Computed values

formula  space group  theory  result
Ca6Au5As  Immm  DFT-r2SCAN  Au 5d electron count per atom (filled states) 9.9; DOS-weighted average of E − EF over occupied Au 5d states -4.70 eV; As 4s electron count per atom (filled states) 1.8; DOS-weighted average of E − EF over occupied As 4s states -10.65 eV; As 4p electron count per atom (filled states) 4.9; DOS-weighted average of E − EF over occupied As 4p states -2.35 eV
La6Co3Ag  P2_1/m  DFT-r2SCAN  Ag 4d electron count per atom (filled states) 9.8; DOS-weighted average of E − EF over occupied Ag 4d states -5.18 eV